Computed values

Calculations on monoclinic Pd₈Ga₂B [C2/m] with DFT (r2SCAN) yield a reflectance (450 nm) of 54 %, a reflectance (550 nm) of 58 %, a reflectance (633 nm) of 59 % and a reflectance (650 nm) of 59 %.
With DFT (r2SCAN), we obtain for monoclinic NbAu₈Al₂ [C2/m] a reflectance (450 nm) of 59 %, a reflectance (550 nm) of 63 %, a reflectance (633 nm) of 64 % and a reflectance (650 nm) of 64 %.
Calculations on rhombohedral Sc₈AsSe₄S₃ [R3̄m] with DFT (r2SCAN) yield a reflectance (450 nm) of 16 %, a reflectance (550 nm) of 31 %, a reflectance (633 nm) of 51 % and a reflectance (650 nm) of 54 %.
Calculations on monoclinic Ca₃NiZn [C2/m] with DFT (r2SCAN) yield a reflectance (450 nm) of 55 %, a reflectance (550 nm) of 61 %, a reflectance (633 nm) of 63 % and a reflectance (650 nm) of 64 %.
Calculations on orthorhombic TaNb₂Ir [Ama2] with DFT (r2SCAN) yield a reflectance (450 nm) of 63 %, a reflectance (550 nm) of 63 %, a reflectance (633 nm) of 64 % and a reflectance (650 nm) of 65 %.
Calculations on hexagonal YPd₂Pt₃ [P6/mmm] with DFT (r2SCAN) yield a reflectance (450 nm) of 59 %, a reflectance (550 nm) of 62 %, a reflectance (633 nm) of 65 % and a reflectance (650 nm) of 66 %.
Calculations on monoclinic TiAs₂ (titanium diarsenide) [C2/m] with DFT (r2SCAN) yield a reflectance (450 nm) of 52 %, a reflectance (550 nm) of 50 %, a reflectance (633 nm) of 51 % and a reflectance (650 nm) of 52 %.
Calculations on hexagonal Pt₂InBi [P6̄m2] with DFT (r2SCAN) yield a reflectance (450 nm) of 53 %, a reflectance (550 nm) of 65 %, a reflectance (633 nm) of 64 % and a reflectance (650 nm) of 65 %.
With r2SCAN+rVV10, we obtain for trigonal InHfS₂ [P3m1] a reflectance (450 nm) of 39 %, a reflectance (550 nm) of 21 %, a reflectance (633 nm) of 42 % and a reflectance (650 nm) of 43 %.
With DFT (r2SCAN), we obtain for Sc2RuInC [P4/mmm] a reflectance (450 nm) of 47 %, a reflectance (550 nm) of 45 %, a reflectance (633 nm) of 52 % and a reflectance (650 nm) of 53 %.
With r2SCAN+rVV10, we obtain for monoclinic Sc₆GaTe₅ [C2/m] a reflectance (450 nm) of 29 %, a reflectance (550 nm) of 31 %, a reflectance (633 nm) of 37 % and a reflectance (650 nm) of 37 %.
Calculations on Hf2RhGa2 [C2/m] with DFT (r2SCAN) yield a reflectance (450 nm) of 46 %, a reflectance (550 nm) of 51 %, a reflectance (633 nm) of 56 % and a reflectance (650 nm) of 57 %.
With DFT (r2SCAN), we obtain for orthorhombic Zr₃PdPt₂Zn₂In [Amm2] a reflectance (450 nm) of 52 %, a reflectance (550 nm) of 56 %, a reflectance (633 nm) of 57 % and a reflectance (650 nm) of 57 %.
Calculations on tetragonal YIrP [I4₁md] with DFT (r2SCAN) yield a reflectance (450 nm) of 45 %, a reflectance (550 nm) of 47 %, a reflectance (633 nm) of 48 % and a reflectance (650 nm) of 49 %.
With DFT (r2SCAN), we obtain for tetragonal SrMgIn₆ [P4/mmm] a reflectance (450 nm) of 70 %, a reflectance (550 nm) of 70 %, a reflectance (633 nm) of 69 % and a reflectance (650 nm) of 69 %.
With DFT (r2SCAN), we obtain for tetragonal YMgRh₄In₂ [P4/mmm] a reflectance (450 nm) of 51 %, a reflectance (550 nm) of 48 %, a reflectance (633 nm) of 56 % and a reflectance (650 nm) of 58 %.
Calculations on orthorhombic Sc₃CSe₂ [Immm] with DFT (r2SCAN) yield a reflectance (450 nm) of 35 %, a reflectance (550 nm) of 34 %, a reflectance (633 nm) of 31 % and a reflectance (650 nm) of 30 %.
Calculations on tetragonal W₅MoCr₄ [P4/mmm] with DFT (r2SCAN) yield a reflectance (450 nm) of 59 %, a reflectance (550 nm) of 57 %, a reflectance (633 nm) of 56 % and a reflectance (650 nm) of 57 %.
Calculations on hexagonal Co₃InGe₂ [P6/mmm] with DFT (r2SCAN) yield a reflectance (450 nm) of 44 %, a reflectance (550 nm) of 50 %, a reflectance (633 nm) of 51 % and a reflectance (650 nm) of 52 %.
With r2SCAN+rVV10, we obtain for monoclinic AuTa₂S₆ [C2/m] a reflectance (450 nm) of 36 %, a reflectance (550 nm) of 33 %, a reflectance (633 nm) of 28 % and a reflectance (650 nm) of 27 %.
Calculations on hexagonal DyCo₆Ge₆ [P6/mmm] with DFT (r2SCAN) yield a reflectance (450 nm) of 47 %, a reflectance (550 nm) of 47 %, a reflectance (633 nm) of 46 % and a reflectance (650 nm) of 46 %.
Calculations on cubic MgCuAgAu [F4̄3m] with DFT (r2SCAN) yield a reflectance (450 nm) of 45 %, a reflectance (550 nm) of 83 %, a reflectance (633 nm) of 94 % and a reflectance (650 nm) of 94 %.
Calculations on rhombohedral YMg₂Pd₉ [R3̄m] with DFT (r2SCAN) yield a reflectance (450 nm) of 56 %, a reflectance (550 nm) of 60 %, a reflectance (633 nm) of 64 % and a reflectance (650 nm) of 64 %.
With DFT (r2SCAN), we obtain for rhombohedral Sr₃ZnRhO₆ [R3̄c] a reflectance (450 nm) of 13 %, a reflectance (550 nm) of 12 %, a reflectance (633 nm) of 11 % and a reflectance (650 nm) of 11 %.